Calculated properties

At the PBEsol+D3(BJ) level, neutral Li_i in H2ILiSe in Pmma (40 atoms per supercell, pure elements as reference) (remark: doubtful: it includes the strain energy of another functional's geometry) shows a formation energy E_f of -0.53 eV.
According to PBEsol, Hg substituting for Zn (next to 2 Ge and 1 Zn) in La2Zn3Ge in Pmm2 (1 in 12) has a density of states within about 0.4 eV of the Fermi energy of 0.820 states/eV per atom.
At the r²SCAN level, MgLa2InN in P4/mmm shows a lattice parameter a of 5.158 Å and a c-axis length of 4.514 Å.
According to mBEEF, Be2CdSSe4Zn2 in Imm2 (remark: doubtful: it includes the strain energy of another functional's geometry) has a heat of formation of -0.78 eV atom⁻¹.
According to rMS-RPBEl, neutral Va_Cs (4-fold site) in As2Cs4Zn in R-3m (28 atoms per supercell, pure elements as reference) (remark: doubtful: it includes the strain energy of another functional's geometry) has a formation energy E_f of 1.26 eV.
According to PBEsol, B_C in CN2Zr3 in P-6m2 (1 in every 6 substituted) has a density of states within about 0.4 eV of the Fermi energy of 0.272 states/eV per atom.
At the r²SCAN level, C2Cr3Mo in Fmm2 shows a heat of formation of 0.27 eV atom⁻¹.
At the PBEsol level, Z phase (CrNTa) shows an atomic volume of 10.9 Å^3/atom.
According to MS-PBEl, a (110) film of ZrAu2Ga (about 9 Å thick, with Ag for the outermost Au) has an electron work function of 4.24 eV.
At the r²SCAN level, ordered CuAlTe0.5Se0.5S in P1 shows an atomic volume of 21.2 Å^3/atom.
At the HSE06 level, rock salt CrN (remark: not the ground state) shows a net spin moment of 1.49 Bohr magnetons per atom.
At the HSE06 level, AgLiMoO4(100) surface in I-4 (10.1 Å thick film) shows a γ_surf of 0.24 J/m^2.
According to PET-MAD-S 1.6 (machine-learned potential), GaMgRu in Amm2 has a min. optical phonon freq. at Γ (imag. as negative) of 75.47 1/cm.
At the HISS level, Fe4NiPt4(100) surface in I4/mmm (12.1 Å thick film) (remark: doubtful: it includes the strain energy of another functional's geometry) shows a γ_surf of 2.08 J/m^2.
According to LDA, Pd_Pt in Al2IrMg4Pt in P-6m2 (1 in every 4 substituted) has a density of states within about 0.4 eV of the Fermi energy of 0.445 states/eV per atom.
At the LDA level, the (100) surface of BaSr2CaSb2O in I4mm (9.9 Å film) (remark: doubtful: it includes the strain energy of another functional's geometry) shows a γ_surf of 0.76 J/m^2.
At the HSE06 level, Cu2MgS2Se2Si(110) surface in Fmm2 (8.3 Å thick film) shows a calculated VBM–CBM gap of 1.81 eV.
At the HISS level, Ga2Ge4La3(001) surface in C2/m (8.5 Å thick film) shows a density of states within about 0.2 eV of the Fermi energy of 0.356 states/eV per atom.
At the PBEsol level, Li2O3Ti(010) surface in C2/c (8.6 Å thick film) shows a calculated minimum direct energy gap of 2.162 eV.
At the LDA level, the (100) surface of BaIr2In5 in Immm (10.9 Å film) shows an electron work function of 3.78 eV.
According to HSE06, Ga2S4Sr in I422 has a calculated density of 3.518 g cm⁻³, a lattice parameter a of 7.485 Å and a c-axis length of 5.986 Å.
According to PBEsol, H substituting for O (site 3 of 3) in Ba5Ta4O15 in P-3m1 (1 in 15) (remark: doubtful) has a net spin magnetisation per cell of 0.259 μ_B and a highest spin moment of any atom of 0.059 μ_B.
According to r²SCAN, GeHf3Nb3Si2 in P-62m has a density of states within about 0.4 eV of the Fermi energy of 0.527 states/eV per atom.
According to PBEsol, CoFeNi3(100) surface in I4mm (4.9 Å thick film) has a density of states within about 0.2 eV of the Fermi energy of 1.530 states/eV per atom, a spin polarization ratio near the Fermi energy of -76.45 % and a highest spin moment of any atom of 2.865 μ_B.
At the r2SCAN+D3(BJ) level, the (10-10) surface of Zr6AlAs2 in P-62m (12.7 Å film) shows a density of states within about 0.2 eV of the Fermi energy of 0.911 states/eV per atom.
According to r2SCAN+rVV10, Co substituting for Fe in FeIrO4 in I41md (1 in 4) has a density of states within about 0.4 eV of the Fermi energy of 0.382 states/eV per atom, a spin polarization ratio near the Fermi energy of 18.45 % and a highest spin moment of any atom of 3.760 μ_B.
According to SCAN, MoP in P3m1 has a density of states within about 0.4 eV of the Fermi energy of 0.389 states/eV per atom.
According to r²SCAN, Cr_Nb in InNb2 in I4/mmm (1 in every 18 substituted) has a density of states within about 0.4 eV of the Fermi energy of 0.741 states/eV per atom.
According to B3LYP, neutral Sn_i in CdSe2Sn in P-1 (24-atom simulation cell) has a calculated largest energy gap near the Fermi level of 0.810 eV and a calculated energy separation between the highest filled and lowest empty states of 0.810 eV.
At the EAM (force field) level, FeNi5 in Pmmm shows a Hill-averaged shear modulus G_H of 106.7 GPa, a modulus of elasticity (Hill average) of 275.3 GPa, a ν_H of 0.291, a polycrystalline longitudinal sound velocity of 6.308 km/s, a polycrystalline shear wave velocity of 3.426 km/s and a θ_D from elastic constants of 517.4 K.
At the r²SCAN level, HfTiRh6 in P4/mmm shows a lattice parameter a of 5.485 Å and a c-axis length of 3.853 Å.
According to r²SCAN, AgBaMg(100) surface in I4/mmm (7.1 Å thick film) has an average nearest-neighbor distance of 3.055 Å, a slab thickness between the outermost nuclei of 4.826 Å and a smallest interatomic separation of 2.763 Å.